First-principles data

near-interfacial O_i defect in an a-Al2O3/a-SiO2 stack, 0.3 Å into the amorphous SiO2 from interface 2, bonded to 1 Al + 1 O + 1 Si at charge 0, bonded to 3 Al at charge -2, Fermi level at the VBM of amorphous Al2O3, against O2 molecules
functional: r2SCAN
remark: one site in one model; its depth differs with its charge; not checked against measurements
formation energy, charge state -1: 2.27 eV
formation energy, charge state -2: 3.18 eV

reaction AlCpCl2* → AlCl2* + (Cp)* on Al-terminated Ni2Al3(10-11)
functional: rev-vdW-DF2
remark: this method puts whole depositions too far uphill
reaction energy at infinite separation of the adsorbed species: -0.28 eV

a-In–Ga–Zn–O with cation ratio In:Ga:Zn = 1:4:1, O atom (bonded to 1 In and 2 Ga at 1.82 to 2.03 Å), quenched, defect-free, sample ID 3
functional: r2SCAN with semicore states
remark: such values missed their lab check; a learned potential made the glass
¹⁷O NMR quadrupolar coupling parameter C_Q: 5.29 MHz

magnesia (No. 225), Fe-for-Mg substitution, charge -1, spin 3/2, about D2h symmetry, nucleus: Mg with 6 O at 2.01 to 2.11 Å, 4.23 Å from the atom with the most spin, mean of 2 alike
functional: DD-PBE0 on HSE06 geometries
remark: the isotropic part lacks core polarization
²⁵Mg Fermi contact term a_iso: -0.59 MHz
b(²⁵Mg) = (A∥ − a)/2: -0.09 MHz

zinc-blende carborundum, C–B defect pair (C_Si–B_Si), lowest-energy configuration for each charge state
functional: DD-r2SCAN
remark: not checked against measurements
minimum principal component of the elastic dipole tensor, charge state +1, Fermi level at the valence band maximum (positive for expansion): -24.7 eV
second-largest principal value of the elastic dipole tensor Pij at q = +1 with the Fermi level at the valence band edge (positive sign for expansion): -21.9 eV
highest elastic dipole principal value for the defect with charge +1, Fermi level at the top of the valence band (expansion positive): -8.0 eV

Mo(110), with half a layer of O in threefold hollows (2×1), one impact of a neutral 25 eV Xe atom, incident along the normal, aimed at a point 0.1 Å from the highest Mo atom, on a line that passes 1.77 Å from O 1.1 Å above the top and 1.78 Å from O 1.1 Å above the top, slab at 0 K, depths below the host's highest atom, negative above it
functional: r2SCAN molecular dynamics
remark: one trajectory, not a mean
depth z of the projectile 1.3 fs into the simulation: -4.59 Å
depth z of the projectile 11.6 fs into the simulation: -3.97 Å
depth z of the projectile 22.3 fs into the simulation: -3.32 Å
depth z of the projectile 33.3 fs into the simulation: -2.67 Å
depth z of the projectile 45.2 fs into the simulation: -2.03 Å
depth z of the projectile 51 fs into the simulation: -1.80 Å

cubic boron monoarsenide (No. 216), Hf-for-B substitution, charge state -1, Hf relaxed off-center, resembling an interstitial–vacancy pair, free-carrier scattering neglected
functional: HSE06 (partly with r2SCAN force constants) + T-matrix and Boltzmann transport
remark: the same calculation in r2SCAN missed its lab check on dopants that give free carriers; may not be converged in the phonon mesh; rough, as its electronic state depends on the k-points; rough, as a distortion around the defect is nearly unstable
concentration of defects at which the phonon thermal conductivity at 300 K falls by 10%: 1.4e+17 cm⁻³
concentration of defects at which the phonon thermal conductivity at 300 K falls by 50%: 1.4e+18 cm⁻³

a-In–Ga–Zn–O with cation ratio In:Ga:Zn = 2:3:1, Ga atom (bonded to 5 O; to 4 O without the defect; 2.54 Å from the defect) at interstitial H (charge -1; as a hydroxyl; nearest metals Ga at 2.5 Å, In at 2.6 Å, In at 2.7 Å, In at 3.0 Å and In at 3.2 Å)
functional: HSE06 on r2SCAN geometries
remark: such values missed their lab check; a learned potential made the glass; it may ionize in a larger cell; metals trap two of the electrons, and in HSE06 such forms are almost never as stable as charge +1
⁷¹Ga QCC (C_Q): 24.5 MHz

monoclinic hafnium dioxide (No. 14), Br-for-O substitution, charge +2, spin 1/2, on the O site with 3 Hf at a mean 2.08 Å, about C1 symmetry, nucleus: Hf with 7 O at 2.06 to 2.31 Å and 1 Br at 2.86 Å, 2.17 Å from the atom with the most spin
functional: DD-PBE0 on HSE06 geometries
remark: this charge is never the stable one; the isotropic part lacks core polarization
¹⁷⁷Hf Fermi contact hyperfine interaction: -11.4 MHz
axial part (A∥ − A_iso)/2 of the ¹⁷⁷Hf hyperfine tensor: -0.45 MHz

amorphous oxide of In and Ga in the atomic ratio 1:5, Ga atom (bonded to 4 O; 2.82 Å from the defect) at interstitial H (charge -1; as a hydroxyl; nearest metals Ga at 2.3 Å, Ga at 2.8 Å, Ga at 2.8 Å, Ga at 2.8 Å and Ga at 3.2 Å)
functional: HSE06 on r2SCAN geometries
remark: such values missed their lab check; a learned potential made the glass; the structure isn't a minimum in HSE06; metals trap two of the electrons, and in HSE06 such forms are almost never as stable as charge +1; the sign means little, as η is near 1
⁷¹Ga QCC (C_Q): -14.8 MHz

oxygen vacancy (V_O) in the vicinity of the Al2O3/Al0.25Ga0.75N(0001) interface, 1.1 Å into the amorphous Al2O3 from interface 1, the Ga face, (0001), of Al0.25Ga0.75N against Al2O3, total charge 0, reaction: the O vacancy + H2 → 2 H on its cations
functional: HISS
remark: one path at one site in one model; not checked against measurements
initial-state energy on the reaction path, measured from the bare neutral site and isolated H2: 0.81 eV
ETS relative to neutral site + H2(g): 0.98 eV
energy of the final state with respect to the neutral site plus free H2: -1.41 eV

HfF4 (-111), reaction Hf(C2H5)3* + F* → Hf vacancy + HfF(C2H5)3(g) at a top Hf atom (originally bonded to 6 F), cell area 1.78 nm²
functional: rev-vdW-DF2//r2SCAN+rVV10
remark: not checked against measurements
energy cost of releasing the etch product from the surface into the gas phase: 1.87 eV